Simulation summary

We ran rev-vdW-DF2 on the band of the symmetric N-H stretch of weakly hydrogen-bonded NH2 bonded to Si (4 modes per cell) at the reacting site before the step Ru(chd)(CO)3 → Ru(chd)(CO)2* + CO (chd = 1,3-cyclohexadiene) on NH2/NH-terminated β-Si3N4(0001) (6.0 NH2 nm⁻², 6.0 NH nm⁻²) (1.5 nm² cell) (remark: such values missed their lab check in r2SCAN+rVV10) and found that its harmonic wavenumber (intensity-weighted mean) is 3391 cm-1.

We ran r2SCAN+rVV10 on the band of the Si-O stretch of OH bonded to Si (mixed with the bend of OH bonded to Si; motion of the slab's own bonds; 6 modes per cell) at the reacting site before the step O-H* + SiMe3(NEt2) → O-SiMe2(NEt2)* + CH4 on α-cristobalite SiO2(101) with a single-silanol density of 4.9 nm⁻² (1.6 nm² cell) (remark: such values missed their lab check in r2SCAN+rVV10) and found that its harmonic wavenumber (intensity-weighted mean) is 916 cm-1 and its harmonic wavenumber with D in place of H is 879 cm-1.

When the band of the scissor of NH2 bonded to two Ru (one mode per cell) at the reacting site before the step NH2* → NH* + H* (earlier: NH2 is adsorbed alone) on clean (0001) surface of ruthenium (1.0 nm² cell) is calculated with rev-vdW-DF2 (remark: such values missed their lab check in r2SCAN+rVV10), the harmonic wavenumber is 1499 cm-1.

When an interstitial H atom adjacent to a Ti-for-Hf substitution (H_i–Ti_Hf) in ferroelectric orthorhombic hafnium(IV) oxide (charge -3, C1 symmetry, local vibrational mode: the highest of 3) is calculated with HSE06 at r2SCAN's lattice, the harmonic wavenumber is 1552 cm-1.

When a Fe-for-Ga substitution adjacent to a B-for-Ga substitution (FeGa–BGa) in wurtzite gallium mononitride (charge 0, C1 symmetry, local vibrational mode: the 2nd highest of 7) is calculated with HSE06 at r2SCAN's lattice (remark: may lie within the host's longitudinal optical band), the harmonic wavenumber is 772 cm-1.

We ran rev-vdW-DF2 on the band of the Si-H stretch of SiH2 bonded to two O (the lower in wavenumber of 2 such; one mode per cell) at the reacting site after the step O-H* + O-SiH3* → (O)2SiH2* + H2 (earlier: SiH3(NiPr2) binds at O-H and loses NiPr2 as HNiPr2) on amorphous InGaZnO4 with 6.9 OH per nm² (1.2 nm² cell) (remark: such values missed their lab check in r2SCAN+rVV10; one small patch, and a learned potential made the glass; the product may have lower forms) and found that its harmonic wavenumber is 2045 cm-1.

We ran DFT (PBEsol) on the band of the O-H stretch of OH bonded to two Al (the higher in wavenumber of 2 such; 3 modes per cell) at the reacting site before the step Ru(chd)(CO)3 → Ru(chd)(CO)2* + CO (chd = 1,3-cyclohexadiene) on (0001)-oriented α-Al2O3 with a hydroxylated surface (15.3 bridging OH sites/nm²) (1.4 nm² cell) (remark: such values missed their lab check in r2SCAN+rVV10) and found that its harmonic wavenumber (intensity-weighted mean) is 3757 cm-1.

When the band of the Hf-Cl stretch of Cl bonded to Hf (mixed with the La-O stretch of O bonded to Hf and two La; one mode per cell) at the reacting site after the step HfCl4 → HfCl3* + Cl* on bare hexagonal La2O3(0001) (1.2 nm² cell) is calculated with DFT (PBEsol) (remark: such values missed their lab check in r2SCAN+rVV10; other bonds also changed, which the equation doesn't show; the product may have lower forms), the harmonic wavenumber is 359 cm-1.

When the band of the N-H stretch of NH bonded to two Mo and N (one mode per cell) at the reacting site after the step N2H4 → NHNH2* + H* (N2H4 dissociates at a bond to H) on Mo(110) with O occupying threefold hollows at half-monolayer coverage, (2×1) (1.1 nm² cell) is calculated with r2SCAN+rVV10 (remark: such values missed their lab check in r2SCAN+rVV10; the product may have lower forms), the harmonic wavenumber is 3384 cm-1, the anharmonic wavenumber (Morse estimate) is 3211 cm-1 and the harmonic wavenumber with D in place of H is 2476 cm-1.

We ran r2SCAN meta-GGA on an O interstitial adjacent to an Al-for-Y substitution (O_i–Al_Y) in cubic yttrium sesquioxide (charge +2, C1 symmetry, local vibrational mode: the highest of 3) (remark: its lab check passed, but had no case like this) and found that its harmonic wavenumber is 899 cm-1 and its harmonic wavenumber (¹⁸O in place of ¹⁶O at the defect's O) is 872 cm-1.